Simulation summary

HfIr7 in No. 225
functional: MS2
electronic density of states near the Fermi level (within about 0.2 eV): 0.723 states/eV per atom

YPdGeSi in Cmcm
functional: r²SCAN
electronic density of states near the Fermi level (within about 0.2 eV): 0.279 states/eV per atom

GaBr2 in No. 164
functional: HSE06
electronic density of states near the Fermi level (within about 0.2 eV): 0.600 states/eV per atom
average electron speed at the Fermi level: 3.902 10⁵ m/s

Ta4RhSn in No. 97
functional: HSE12s
electronic density of states near the Fermi level (within about 0.2 eV): 0.701 states/eV per atom

Fe2PtAl3 in P4/mmm, +2% uniaxial strain along [100], other dimensions held
functional: r2SCAN+rVV10
electronic density of states near the Fermi level (within about 0.2 eV): 0.671 states/eV per atom
spin polarization around the Fermi energy: -42.20 %
largest on-site spin moment: 1.984 μ_B

CaPdCuGa2 in No. 119
functional: r²SCAN
electronic density of states near the Fermi level (within about 0.2 eV): 0.417 states/eV per atom

Y4CNS2 in No. 10, (001) in-plane biaxial strain of -0.8%
functional: LDA
electronic density of states near the Fermi level (within about 0.2 eV): 0.221 states/eV per atom

SrAu2Ga2 in No. 70, at the lattice parameters of SrRh2Ga2
functional: LDA
electronic density of states near the Fermi level (within about 0.2 eV): 0.468 states/eV per atom

TiPt7 in No. 139
functional: LAK
electronic density of states near the Fermi level (within about 0.2 eV): 0.867 states/eV per atom

V7Mo2 in No. 12, (100) in-plane biaxial strain of +0.75%
functional: r²SCAN
electronic density of states near the Fermi level (within about 0.2 eV): 1.307 states/eV per atom
E_strained − E_unstrained: 1.566 meV atom⁻¹
mean in-plane normal stress in the tension-positive convention: 2.427 GPa

CoCu2Al4 in C2/m
functional: LDA
electronic density of states near the Fermi level (within about 0.2 eV): 0.511 states/eV per atom

Ba3Ga2Ge2 in Immm
functional: LDA
electronic density of states near the Fermi level (within about 0.2 eV): 0.370 states/eV per atom